First-principles data

3R-TaSe₂ (R3m, rhombohedral), at p = 2 GPa by rVV10 => density of states within about 0.2 eV of the Fermi energy 0.832 states/eV per atom, average Fermi velocity 2.625 10⁵ m/s
L12 Fe₃Pt (Pm3̄m, cubic) by PBEsol => density of states within about 0.2 eV of the Fermi energy 1.181 states/eV per atom, average Fermi velocity 3.118 10⁵ m/s, spin polarization near the Fermi level -33.53 %, maximum spin magnetic moment on a single atom 2.617 μB; vs measured: ordered moment = 2.7 μB (ordered fcc, for Fe)
CoPt2Ni (P2/m), +2.4% biaxial strain in the (001) plane by WC => density of states within about 0.2 eV of the Fermi energy 1.344 states/eV per atom, average Fermi velocity 2.797 10⁵ m/s, spin polarization near the Fermi level -70.43 %, maximum spin magnetic moment on a single atom 1.980 μB
CaAuLiGe₂ (I4̄m2, tetragonal) by optB88-vdW => density of states within about 0.2 eV of the Fermi energy 0.323 states/eV per atom